According to r²SCAN, Y on Al's site in wurtzite AlN [P63mc] (net spin 1 μB at charge +1 and 0 μB at charge 0) (remark: one charge would lose its carrier to a band) has a mass-weighted displacement ΔQ between charge states +1 and 0 of 1.53 amu^½ Å and a maximum atomic displacement between charge states +1 and 0 of 0.14 Å. According to DD-r2SCAN, a defect pair of O incorporated on the N sublattice and a N-site vacancy in beta-Si3N4 [P63/m, #176] (N sites: CN = 3 to Si, d_avg = 1.73 Å, and CN = 3 to Si, d_avg = 1.74 Å, M = 1 μB (q = -1), 0 μB (q = -2)) has a mass-weighted displacement ΔQ between charge states -1 and -2 of 2.27 amu^½ Å and a maximum atomic displacement between charge states -1 and -2 of 0.39 Å. According to DD-r2SCAN, a defect pair of an O-site vacancy and H in an interstitial position in HfZrO4 [Pc, #7] (O site, CN = 2 Hf + 2 Zr, ⟨d⟩ = 2.19 Å, M = 0 μB (q = -1) and 1 μB (q = -2), metastable geometry for q = -2) has a mass-weighted displacement ΔQ between charge states -1 and -2 of 2.44 amu^½ Å and a maximum atomic displacement between charge states -1 and -2 of 0.27 Å. According to HISS, C incorporated on the O sublattice in o-HfO2 [Pca21, #29] (on O bonded to 4 Hf at 2.18 Å on average, magnetization 0 μB per cell at charge +4 and 1 μB per cell at charge +3, not the lowest-energy form at charge +3) (remark: it has rearranged away from the named sites) has a mass-weighted displacement ΔQ between charge states +4 and +3 of 5.75 amu^½ Å and a maximum atomic displacement between charge states +4 and +3 of 0.30 Å. At the DD-r2SCAN level, a defect pair of Zn incorporated on the In sublattice and H in an interstitial position in bixbyite In2O3 (on In bonded to 6 O at 2.19 Å on average, magnetization 1 μB per cell at charge +1 and 0 μB per cell at charge 0, not the lowest-energy form at charge +1) shows a mass-weighted displacement ΔQ between charge states +1 and 0 of 3.28 amu^½ Å and a maximum atomic displacement between charge states +1 and 0 of 0.28 Å. At the r²SCAN level, O on N's site in Si2N2O [Cmc21] (net spin 1 μB at charge 0 and 0 μB at charge -1, in a metastable form at charge -1) (remark: one charge is never the lowest (negative U)) shows a mass-weighted displacement ΔQ between charge states 0 and -1 of 2.07 amu^½ Å and a maximum atomic displacement between charge states 0 and -1 of 0.32 Å. According to HSE, a defect pair of As incorporated on the Si sublattice and C incorporated on the O sublattice in alpha-quartz SiO2 (μ_tot(q = +1) = 0 μB, μ_tot(q = 0) = 1 μB) (remark: it has rearranged away from the named sites; the same atoms are lower as another defect) has a mass-weighted displacement ΔQ between charge states +1 and 0 of 2.55 amu^½ Å and a maximum atomic displacement between charge states +1 and 0 of 0.29 Å. At the HISS level, a defect pair of Fe incorporated on the Ga sublattice and In incorporated on the Ga sublattice in hexagonal GaN (μ_tot(q = +1) = 4 μB, μ_tot(q = 0) = 5 μB) shows a mass-weighted displacement ΔQ between charge states +1 and 0 of 1.09 amu^½ Å and a maximum atomic displacement between charge states +1 and 0 of 0.07 Å.